Task: estimate the r²SCAN+rVV10 result for Mo2RhNi [Pmmm].
Answer: formation energy -0.06 eV atom⁻¹

Task: estimate the LDA result for Zr₂AuAl₂ [#127] (remark: doubtful: it includes the strain energy of another functional's geometry).
Answer: formation energy -0.61 eV atom⁻¹

Task: estimate the rSCAN result for TiRuAl₆ [#123] (remark: doubtful: it includes the strain energy of another functional's geometry).
Answer: formation energy -0.41 eV atom⁻¹

Q: What does PET-MAD-S 1.6 (machine-learned potential) give for BaSrMg [F-43m]?
A: The formation energy is 0.11 eV atom⁻¹.

Task: estimate the HSE06 result for Mg₂BeHgZn₂Te₃S₃ [#1] (remark: doubtful: it includes the strain energy of another functional's geometry).
Answer: formation energy -0.80 eV atom⁻¹

Task: estimate the HSE06 result for CaZn₂Cu₄ [#139] (remark: doubtful: it includes the strain energy of another functional's geometry).
Answer: formation energy -0.12 eV atom⁻¹

Task: estimate the HSE06 result for Pt₂CuAl [#65].
Answer: formation energy -0.81 eV atom⁻¹

Task: estimate the SevenNet-l3i5 (machine-learned potential) result for MgLa2TiO6 [R-3].
Answer: formation energy -3.27 eV atom⁻¹

Q: What does r2SCAN give for B₂Al₄P₅As [#156]?
A: The formation energy is -0.35 eV atom⁻¹.

Task: estimate the PBEsol result for CsRbK₂Cd₄As₄ [#12].
Answer: formation energy -0.38 eV atom⁻¹

Task: estimate the vdW-DF3-opt1 result for HfSeH2 [R3m].
Answer: formation energy -0.87 eV atom⁻¹

Task: estimate the PBEsol result for Mg₃HgS₄ [#215].
Answer: formation energy -1.11 eV atom⁻¹

Q: What does LAK give for PbCdSn2Te4 [P2/m]?
A: The formation energy is -0.28 eV atom⁻¹.

Task: estimate the r2SCAN result for ScAuGaAl₄ [#123].
Answer: formation energy -0.34 eV atom⁻¹

Task: estimate the r2SCAN result for RuTiAl [#107].
Answer: formation energy -0.68 eV atom⁻¹

Task: estimate the r2SCAN result for Mg₄BeSe₂Te₃ [#44].
Answer: formation energy -1.07 eV atom⁻¹

Task: estimate the N12 result for MgCu₂SnSe₃Te [#8].
Answer: formation energy -0.39 eV atom⁻¹

Task: estimate the vdW-DF-cx result for V₅S₄ [#87] (remark: doubtful: it includes the strain energy of another functional's geometry).
Answer: formation energy -1.08 eV atom⁻¹

Q: What does RPA@r²SCAN give for KInSe₂ [#119]?
A: The formation energy is -1.05 eV atom⁻¹.

Q: What does MS1 give for K₂SrI₄ [#12]?
A: The formation energy is -1.76 eV atom⁻¹.

Q: What does PET-OMat-S (machine-learned potential) give for TaGa2Al [I4/mmm]?
A: The formation energy is -0.19 eV atom⁻¹.

Q: What does LDA give for TaNiCu₂ [#99]?
A: The formation energy is -0.02 eV atom⁻¹.

Task: estimate the r2SCAN result for TiVMoCo [#216].
Answer: formation energy -0.17 eV atom⁻¹

Task: estimate the PBEsol result for Sn₃GeC₂Pb₂ [#160].
Answer: formation energy 0.68 eV atom⁻¹